DFT results

With HSE06 ΔSCF on r2SCAN geometries, we obtain for an In atom (with a share of the trapped electrons; neighbours O at 2.14, 2.17, 2.19 and 2.54 Å; nearest metal Ga at 2.62 Å; 1.91 Å from the defect) at an O vacancy (charge 0; the missing O was bonded to 2 In and 1 Ga; nearest metals Ga at 1.9 Å, In at 1.9 Å, In at 2.4 Å, Zn at 3.3 Å and Zn at 3.4 Å) in a-InGaZnO₄ at a low density of 4.75 g/cm³ (remark: not checked against measurements; a learned potential made the glass; the structure isn't a minimum in HSE06) an In 3d chemical shift in binding energy, referenced to the average of all In sites in the defect-free film of 0.12 eV.